Calculated properties

Np₃NiK₂O₁₂ in P1̄ by r2SCAN+U -> local magnetic moment on Ni 1.67 μ_B